According to revPBE, PbCdTe2 (space group R-3m) has a single-crystal elastic constant C44 of 21.13 GPa, a Poisson's ratio (Voigt–Reuss–Hill average) of 0.304, a longitudinal acoustic velocity (polycrystalline average) of 2.950 km s⁻¹, a polycrystalline transverse sound velocity of 1.565 km s⁻¹ and a Debye temperature ΘD from the average sound velocity of 162.2 K.
At the PET-MAD-S 1.6 (machine-learned potential) level, ZrSiC2 (space group P3m1) shows a single-crystal elastic constant C44 of 52.56 GPa, a Poisson's ratio (Voigt–Reuss–Hill average) of 0.286, a longitudinal acoustic velocity (polycrystalline average) of 7.855 km s⁻¹, a polycrystalline transverse sound velocity of 4.301 km s⁻¹ and a Debye temperature ΘD from the average sound velocity of 601.5 K.
At the DFT-PBE level, In5GaAlN7 (space group R3m) shows a single-crystal elastic constant C44 of 50.36 GPa.
According to DFT-PBEsol, In2PSb (space group P-4m2) (remark: doubtful) has a single-crystal elastic constant C44 of 30.53 GPa, a Poisson's ratio (Voigt–Reuss–Hill average) of 0.318, a Vickers hardness (empirical model) of 3.306 GPa, a longitudinal acoustic velocity (polycrystalline average) of 3.915 km s⁻¹, a polycrystalline transverse sound velocity of 2.024 km s⁻¹ and a Debye temperature ΘD from the average sound velocity of 217.8 K.
According to PET-OMAD-S+D3(BJ) (machine-learned potential), In3GaSe4 (space group P3m1) has a single-crystal elastic constant C44 of 8.17 GPa.
At the rigid-ion Morse (force field) level, BaCaSn2O6 (space group P4/mmm) shows a single-crystal elastic constant C44 of 82.63 GPa, a Poisson's ratio (Voigt–Reuss–Hill average) of 0.259, a longitudinal acoustic velocity (polycrystalline average) of 6.615 km s⁻¹, a polycrystalline transverse sound velocity of 3.773 km s⁻¹ and a Debye temperature ΘD from the average sound velocity of 524.5 K.
At the PET-OMAD-S (machine-learned potential) level, beta-Cu2HgI4 (space group I-42m) shows a single-crystal elastic constant C44 of 9.72 GPa, a Poisson's ratio (Voigt–Reuss–Hill average) of 0.301, a longitudinal acoustic velocity (polycrystalline average) of 2.172 km s⁻¹, a polycrystalline transverse sound velocity of 1.158 km s⁻¹ and a Debye temperature ΘD from the average sound velocity of 121.5 K.
At the PET-OMat-S (machine-learned potential) level, Fe3SnSi (space group R3m) shows a single-crystal elastic constant C44 of 48.40 GPa.
At the MACE-MPA-0 (machine-learned potential) level, Ga3P2Sb (space group P3m1) (using the In3P2Sb cell parameters) shows a single-crystal elastic constant C44 of 21.94 GPa, a Poisson's ratio (Voigt–Reuss–Hill average) of -0.011, a longitudinal acoustic velocity (polycrystalline average) of 3.463 km s⁻¹, a polycrystalline transverse sound velocity of 2.462 km s⁻¹ and a Debye temperature ΘD from the average sound velocity of 256.7 K.
At the PET-OMat-S (machine-learned potential) level, TaNbC2 (space group P4/mmm) shows a single-crystal elastic constant C44 of 130.0 GPa, a Poisson's ratio (Voigt–Reuss–Hill average) of 0.266, a longitudinal acoustic velocity (polycrystalline average) of 6.919 km s⁻¹, a polycrystalline transverse sound velocity of 3.908 km s⁻¹ and a Debye temperature ΘD from the average sound velocity of 576.3 K.
At the EAM (force field) level, FePt9 (space group P-6m2) shows a single-crystal elastic constant C44 of 45.67 GPa.
According to MACE-MPA-0 (machine-learned potential), Ti4FeIr2Co (space group R-3m) has a single-crystal elastic constant C44 of 52.36 GPa.